Simulation summary

beryllium cobalt rhodium oxide (BeCoRhO$_{4}$) (P4$_{1}$22) by r²SCAN => shear modulus 120 GPa, Young's modulus 307 GPa
CeNi$_{3}$ intermetallic (Immm) by r²SCAN => shear modulus 32 GPa, Young's modulus 89 GPa
LuRh$_{2}$Cd$_{2}$ intermetallic (I4/mmm) by r²SCAN => shear modulus 44 GPa, Young's modulus 116 GPa
potassium lanthanum tantalum oxide (KLaTa$_{2}$O$_{7}$) (P4$_{1}$22) by PBEsol => shear modulus 94 GPa, Young's modulus 235 GPa